rhombohedral CS₁₄ (R-3m, #166), pressurized to 6 GPa
functional: r2SCAN+D3(BJ)
lowest optical-branch frequency at the BZ center (negative for an imaginary mode): 36.32 1/cm

monoclinic Zr₄VCrN₆ (C2/m, #12)
functional: MACE-MPA-0 (machine-learned potential)
lowest optical-branch frequency at the BZ center (negative for an imaginary mode): 72.64 1/cm

trigonal LiAlW₂O₈ (P-3m1, #164)
functional: DFT (PBEsol)
lowest optical-branch frequency at the BZ center (negative for an imaginary mode): -30.27 1/cm
average high-frequency dielectric constant: 3.423
energy at which optical absorption first reaches 10 per micrometre: 4.651 eV
reflectance R at λ = 589 nm: 13.24 %
n(589 nm): 2.144
k (589 nm): 0.000

hexagonal Nb₄Co₃ (P6/mmm, #191)
functional: DFT (PBEsol)
lowest optical-branch frequency at the BZ center (negative for an imaginary mode): 108.5 1/cm

rhombohedral InGa₄N₂As₃ (R3m, #160)
functional: PET-OMat-S (machine-learned potential)
lowest optical-branch frequency at the BZ center (negative for an imaginary mode): 28.07 1/cm

monoclinic FePdNi (C2/m, #12)
functional: EAM (force field)
remark: doubtful: it relaxed to a cell whose proportions differ from the given one's by over 8%
lowest optical-branch frequency at the BZ center (negative for an imaginary mode): 116.7 1/cm

hexagonal Mg₄IrPtIn₂ (P-6m2, #187)
functional: MACE-MPA-0 (machine-learned potential)
lowest optical-branch frequency at the BZ center (negative for an imaginary mode): 52.66 1/cm

cubic Li₃CdIr₄Rh₄Al₄ (P-43m, #215)
functional: SevenNet-0 (machine-learned potential)
lowest optical-branch frequency at the BZ center (negative for an imaginary mode): 74.66 1/cm

trigonal Ba₃FeSb₂O₆ (P-3m1, #164)
functional: CHGNet 0.3.0 (machine-learned potential)
lowest optical-branch frequency at the BZ center (negative for an imaginary mode): -33.10 1/cm

rhombohedral Al₃MoC₄ (R-3m, #166)
functional: PET-MAD-S 1.6 (machine-learned potential)
lowest optical-branch frequency at the BZ center (negative for an imaginary mode): -116.2 1/cm

monoclinic Mn₃FeGe₂F₁₂ (C2, #5)
functional: DFT (PBEsol)
lowest optical-branch frequency at the BZ center (negative for an imaginary mode): -166.6 1/cm

Ti2Nb4Ni9 (C2/m)
functional: MACE-MPA-0 (machine-learned potential)
lowest optical-branch frequency at the BZ center (negative for an imaginary mode): 82.16 1/cm

tetragonal Mg₅Sn₃ (P4/mmm, #123)
functional: DFT (PBEsol)
lowest optical-branch frequency at the BZ center (negative for an imaginary mode): 29.93 1/cm

orthorhombic MgRuGa (Cmcm, #63)
functional: PET-OMat-S (machine-learned potential)
lowest optical-branch frequency at the BZ center (negative for an imaginary mode): 73.44 1/cm

PtPd2Cu6 (C2/m)
functional: EAM (force field)
lowest optical-branch frequency at the BZ center (negative for an imaginary mode): 65.98 1/cm

hexagonal KSrGeO₃F (P-6m2, #187)
functional: DFT-LDA
lowest optical-branch frequency at the BZ center (negative for an imaginary mode): -137.5 1/cm